Within GGA-PBEsol, In5As3Sb2 (I-4m2) ((001) biaxial strain, ε = -1.6%) is found to have an out-of-plane strain ε⊥ for the (001) orientation of 1.785 %. ZrHfO4 (P-4m2) ((001) biaxial strain, ε = +1.2%) was studied in GGA-PBE, where its out-of-plane strain ε⊥ for the (001) orientation equals -0.460 %. Within GGA-PBEsol, Fe2CeDySi2 (P4mm) ((001) biaxial strain, ε = -0.5%) is found to have an out-of-plane strain ε⊥ for the (001) orientation of 0.378 %. Within GGA-PBE, Sn2CuAg5 (Pm) ((001) biaxial strain, ε = +1%) (remark: doubtful) is found to have an out-of-plane strain ε⊥ for the (001) orientation of -1.112 %. AgInFe2Te4 (I-42m) (+0.75% biaxial strain in the (001) plane) was studied in GGA-PBEsol, where its out-of-plane strain ε⊥ for the (001) orientation equals -1.094 %. Within GGA-PBEsol, CsBrF (I4/mmm) ((001) biaxial strain, ε = +1.5%) is found to have an out-of-plane strain ε⊥ for the (001) orientation of -0.673 %. Fe13Co3 (P4/mmm) (+1.5% biaxial strain in the (001) plane) was studied in GGA-PBE, where its out-of-plane strain ε⊥ for the (001) orientation equals -1.551 %. Pb4C3Ge (P-4m2) (-1% biaxial strain in the (001) plane) was studied in r2SCAN meta-GGA, where its out-of-plane strain ε⊥ for the (001) orientation equals 1.071 %.